Calculated properties

r2SCAN+U gives Ni10Mn3O16 (space group #12) a shear modulus of 89 GPa and a Young's modulus of 226 GPa. r2SCAN, against HSE06's band edges gives a H interstitial (H_i) in boron arsenide (BAs) (space group #186) a defect's donor level, below the conduction-band bottom of 1.50 eV, a defect's acceptor level, above the valence-band top of 0.64 eV, a defect's deepest level, from the nearer band edge of 0.64 eV and a formation energy of interstitial H⁺ at the valence-band top of 2.60 eV. r2SCAN+rVV10 gives EuBi10HfGe12Te36 (space group #5) a volume of 34.0 Å³ per atom. r²SCAN gives Bi2(CN2)3 (space group #167) a density of 4.50 g/cm³, an energy above competing phases of 242 meV/atom and a cohesive energy of 4.87 eV/atom. r2SCAN+rVV10 gives HgZn6O7(41-50) (space group #146) a semilocal ionisation energy of 6.02 eV and a semilocal electron affinity of 5.63 eV. r²SCAN gives Ta2OsIr4Pd (space group P4/mmm) an energy of formation of -0.58 eV per atom. r²SCAN predicts that Rb4Si11O24 (space group #81) has a density of 2.55 g/cm³ and a cohesive energy of 5.96 eV/atom. r²SCAN gives KYPt2 (space group P4/mmm) a net moment of 0.00 μB per atom. r2SCAN+rVV10 predicts that Cs2Rb11Ag2P5 (space group #194) has a volume of 37.2 Å³ per atom. r2SCAN+rVV10 predicts that GaAl2Sb3(132) (space group #31) has a surface energy of 0.74 J/m². r2SCAN+rVV10 predicts that RbGaC9Te2 (space group #69) has a density of 3.58 g/cm³, an energy above competing phases of 57 meV/atom, a cohesive energy of 6.22 eV/atom and a states at Fermi level of 0.02 per eV per atom. r²SCAN predicts that TlCa2Mo2ReO12 (space group #88) has a net moment of 0.00 μB per atom. GGA-PBEsol gives PdTl2 (space group #140) a shear modulus of 22 GPa and a Young's modulus of 60 GPa. the study of a defect (r2SCAN+rVV10, against HSE06's band edges) predicts that a H interstitial (H_i) in kesterite Cu2BeSnSe4 has a defect's formation energy in mid-gap, under the growth that favours it of 1.72 eV. r²SCAN predicts that Ca2PdC6 (space group #164) has a bulk modulus of 109 GPa. r2SCAN+rVV10 predicts that Bi23MoAs8Se24 (space group #8) (remark: the magnetic order is undecided) has a largest atomic moment of 2.01 μB, a magnetisation of 0.02 T and a lead of parallel spins over the best other order of 0.0 meV per magnetic atom.